Calculated properties

| Compound | Case | Functional | Remark | (0/-1) charge transition level above the VBM of 4H-SiC [eV] |
|---|---|---|---|---|
| unsaturated bond on a C atom bonded to three Si atoms, close to the interface of SiO₂ on the polar faces of 4H-SiC, model 4 | distance from interface 2 0.9 Å, within 4H-SiC, (0001̄) C-face in contact with SiO₂ | HSE | one site in one model; this method failed its lab check | 1.70 |